DFT results

LaIrPdSn2 (P21/m) | DFT-r2SCAN | imaginary part of the dielectric constant due to interband transitions at 0.5 eV 52 | imaginary part of the dielectric constant due to interband transitions at 0.75 eV 57 | imaginary part of the dielectric constant due to interband transitions at 1 eV 43 | imaginary part of the dielectric constant due to interband transitions at 1.25 eV 24 | imaginary part of the dielectric constant due to interband transitions at 1.5 eV 15 | imaginary part of the dielectric constant due to interband transitions at 2 eV 10
CaAg4Al4 (I4/m) | DFT-r2SCAN | imaginary part of the dielectric constant due to interband transitions at 3 eV 14 | imaginary part of the dielectric constant due to interband transitions at 5 eV 3.1
Sc2MgRh3 (P-3m1) | DFT-r2SCAN | imaginary part of the dielectric constant due to interband transitions at 0.5 eV 52 | imaginary part of the dielectric constant due to interband transitions at 0.75 eV 43 | imaginary part of the dielectric constant due to interband transitions at 1 eV 46 | imaginary part of the dielectric constant due to interband transitions at 1.25 eV 32 | imaginary part of the dielectric constant due to interband transitions at 1.5 eV 20 | imaginary part of the dielectric constant due to interband transitions at 2 eV 13
Sc2BiSe (R-3m) | DFT-r2SCAN | imaginary part of the dielectric constant due to interband transitions at 0.5 eV 16 | imaginary part of the dielectric constant due to interband transitions at 0.75 eV 9.8 | imaginary part of the dielectric constant due to interband transitions at 1 eV 19 | imaginary part of the dielectric constant due to interband transitions at 1.25 eV 14 | imaginary part of the dielectric constant due to interband transitions at 1.5 eV 12 | imaginary part of the dielectric constant due to interband transitions at 2 eV 11
BaNiSi (P4/nmm) | r²SCAN+rVV10 | imaginary part of the dielectric constant due to interband transitions at 3 eV 5.8 | imaginary part of the dielectric constant due to interband transitions at 5 eV 6.0
NiRh4In5 (P4/mmm) | DFT-r2SCAN | imaginary part of the dielectric constant due to interband transitions at 0.5 eV 63 | imaginary part of the dielectric constant due to interband transitions at 0.75 eV 30 | imaginary part of the dielectric constant due to interband transitions at 1 eV 22 | imaginary part of the dielectric constant due to interband transitions at 1.25 eV 17 | imaginary part of the dielectric constant due to interband transitions at 1.5 eV 15 | imaginary part of the dielectric constant due to interband transitions at 2 eV 14
La2CuSe (Cmcm) | r²SCAN+rVV10 | imaginary part of the dielectric constant due to interband transitions at 3 eV 5.7 | imaginary part of the dielectric constant due to interband transitions at 5 eV 7.1
ScCoPtSn (F-43m) | DFT-r2SCAN | imaginary part of the dielectric constant due to interband transitions at 3 eV 14 | imaginary part of the dielectric constant due to interband transitions at 5 eV 11
TiNi7 (P-6m2) | DFT-r2SCAN | imaginary part of the dielectric constant due to interband transitions at 0.5 eV 99 | imaginary part of the dielectric constant due to interband transitions at 0.75 eV 69 | imaginary part of the dielectric constant due to interband transitions at 1 eV 52 | imaginary part of the dielectric constant due to interband transitions at 1.25 eV 39 | imaginary part of the dielectric constant due to interband transitions at 1.5 eV 32 | imaginary part of the dielectric constant due to interband transitions at 2 eV 26
Nb3Ru2Au (P4/mmm) | DFT-r2SCAN | imaginary part of the dielectric constant due to interband transitions at 0.5 eV 46 | imaginary part of the dielectric constant due to interband transitions at 0.75 eV 48 | imaginary part of the dielectric constant due to interband transitions at 1 eV 52 | imaginary part of the dielectric constant due to interband transitions at 1.25 eV 55 | imaginary part of the dielectric constant due to interband transitions at 1.5 eV 35 | imaginary part of the dielectric constant due to interband transitions at 2 eV 30
Sr2Ta5O9 (P4/mmm) | DFT-r2SCAN | imaginary part of the dielectric constant due to interband transitions at 0.5 eV 0.92 | imaginary part of the dielectric constant due to interband transitions at 0.75 eV 2.8 | imaginary part of the dielectric constant due to interband transitions at 1 eV 10 | imaginary part of the dielectric constant due to interband transitions at 1.25 eV 11 | imaginary part of the dielectric constant due to interband transitions at 1.5 eV 8.6 | imaginary part of the dielectric constant due to interband transitions at 2 eV 6.3
Y2MgGa9 (P4/mmm) | DFT-r2SCAN | imaginary part of the dielectric constant due to interband transitions at 0.5 eV 109 | imaginary part of the dielectric constant due to interband transitions at 0.75 eV 68 | imaginary part of the dielectric constant due to interband transitions at 1 eV 64 | imaginary part of the dielectric constant due to interband transitions at 1.25 eV 54 | imaginary part of the dielectric constant due to interband transitions at 1.5 eV 49 | imaginary part of the dielectric constant due to interband transitions at 2 eV 33
Ca2Pt2Zn (C2/c) | DFT-r2SCAN | imaginary part of the dielectric constant due to interband transitions at 3 eV 10 | imaginary part of the dielectric constant due to interband transitions at 5 eV 6.1
Nb3Mn (Immm) | DFT-r2SCAN | imaginary part of the dielectric constant due to interband transitions at 3 eV 17 | imaginary part of the dielectric constant due to interband transitions at 5 eV 14
La3Ni2Rh2Ge4 (Immm) | DFT-r2SCAN | imaginary part of the dielectric constant due to interband transitions at 3 eV 11 | imaginary part of the dielectric constant due to interband transitions at 5 eV 8.4
Y2TiIr2 (C2/c) | DFT-r2SCAN | imaginary part of the dielectric constant due to interband transitions at 3 eV 16 | imaginary part of the dielectric constant due to interband transitions at 5 eV 9.1
TmPt2Sn (P63/mmc) | DFT-r2SCAN | imaginary part of the dielectric constant due to interband transitions at 3 eV 9.7 | imaginary part of the dielectric constant due to interband transitions at 5 eV 8.6
Sc4RhZn3 (Pmmm) | DFT-r2SCAN | imaginary part of the dielectric constant due to interband transitions at 3 eV 11 | imaginary part of the dielectric constant due to interband transitions at 5 eV 9.2
ScPd6Cu (Fm-3m) | DFT-r2SCAN | imaginary part of the dielectric constant due to interband transitions at 0.5 eV 68 | imaginary part of the dielectric constant due to interband transitions at 0.75 eV 31 | imaginary part of the dielectric constant due to interband transitions at 1 eV 31 | imaginary part of the dielectric constant due to interband transitions at 1.25 eV 27 | imaginary part of the dielectric constant due to interband transitions at 1.5 eV 21 | imaginary part of the dielectric constant due to interband transitions at 2 eV 20
Mn2CoPtN (P4/mmm) | DFT-r2SCAN | imaginary part of the dielectric constant due to interband transitions at 0.5 eV 47 | imaginary part of the dielectric constant due to interband transitions at 0.75 eV 32 | imaginary part of the dielectric constant due to interband transitions at 1 eV 36 | imaginary part of the dielectric constant due to interband transitions at 1.25 eV 34 | imaginary part of the dielectric constant due to interband transitions at 1.5 eV 28 | imaginary part of the dielectric constant due to interband transitions at 2 eV 23
ScZn2Al (Amm2) | DFT-r2SCAN | imaginary part of the dielectric constant due to interband transitions at 3 eV 12 | imaginary part of the dielectric constant due to interband transitions at 5 eV 11
Mg6Ga5Al (Immm) | DFT-r2SCAN | imaginary part of the dielectric constant due to interband transitions at 3 eV 13 | imaginary part of the dielectric constant due to interband transitions at 5 eV 1.9
ScO (scandium monoxide) (Pmmn) | DFT-r2SCAN | imaginary part of the dielectric constant due to interband transitions at 0.5 eV 1.9 | imaginary part of the dielectric constant due to interband transitions at 0.75 eV 5.5 | imaginary part of the dielectric constant due to interband transitions at 1 eV 8.8 | imaginary part of the dielectric constant due to interband transitions at 1.25 eV 11 | imaginary part of the dielectric constant due to interband transitions at 1.5 eV 11 | imaginary part of the dielectric constant due to interband transitions at 2 eV 4.6
La3PTe2 (C2/c) | r²SCAN+rVV10 | imaginary part of the dielectric constant due to interband transitions at 0.5 eV 30 | imaginary part of the dielectric constant due to interband transitions at 0.75 eV 8.0 | imaginary part of the dielectric constant due to interband transitions at 1 eV 3.3 | imaginary part of the dielectric constant due to interband transitions at 1.25 eV 1.9 | imaginary part of the dielectric constant due to interband transitions at 1.5 eV 1.5 | imaginary part of the dielectric constant due to interband transitions at 2 eV 1.8
LaAgSbO (P4/nmm) | DFT-r2SCAN | imaginary part of the dielectric constant due to interband transitions at 0.5 eV 9.6 | imaginary part of the dielectric constant due to interband transitions at 0.75 eV 11 | imaginary part of the dielectric constant due to interband transitions at 1 eV 8.7 | imaginary part of the dielectric constant due to interband transitions at 1.25 eV 8.6 | imaginary part of the dielectric constant due to interband transitions at 1.5 eV 4.9 | imaginary part of the dielectric constant due to interband transitions at 2 eV 0.50
CaAg6Sn6 (Immm) | DFT-r2SCAN | imaginary part of the dielectric constant due to interband transitions at 3 eV 12 | imaginary part of the dielectric constant due to interband transitions at 5 eV 3.7
Pd5Pt4Si4 (I4/m) | DFT-r2SCAN | imaginary part of the dielectric constant due to interband transitions at 0.5 eV 49 | imaginary part of the dielectric constant due to interband transitions at 0.75 eV 46 | imaginary part of the dielectric constant due to interband transitions at 1 eV 40 | imaginary part of the dielectric constant due to interband transitions at 1.25 eV 37 | imaginary part of the dielectric constant due to interband transitions at 1.5 eV 29 | imaginary part of the dielectric constant due to interband transitions at 2 eV 19
La3Pt2P4 (C2/m) | DFT-r2SCAN | imaginary part of the dielectric constant due to interband transitions at 0.5 eV 49 | imaginary part of the dielectric constant due to interband transitions at 0.75 eV 26 | imaginary part of the dielectric constant due to interband transitions at 1 eV 23 | imaginary part of the dielectric constant due to interband transitions at 1.25 eV 20 | imaginary part of the dielectric constant due to interband transitions at 1.5 eV 20 | imaginary part of the dielectric constant due to interband transitions at 2 eV 13
Ta4BS5 (C2/m) | DFT-r2SCAN | imaginary part of the dielectric constant due to interband transitions at 3 eV 12 | imaginary part of the dielectric constant due to interband transitions at 5 eV 8.0
Sc3TiPt4 (I4/mmm) | DFT-r2SCAN | imaginary part of the dielectric constant due to interband transitions at 3 eV 4.3 | imaginary part of the dielectric constant due to interband transitions at 5 eV 16
Y2RhAgC (P4/mmm) | DFT-r2SCAN | imaginary part of the dielectric constant due to interband transitions at 3 eV 8.2 | imaginary part of the dielectric constant due to interband transitions at 5 eV 6.0
CeRu2Ge2 (I4/mmm) | DFT-r2SCAN | imaginary part of the dielectric constant due to interband transitions at 3 eV 11 | imaginary part of the dielectric constant due to interband transitions at 5 eV 9.5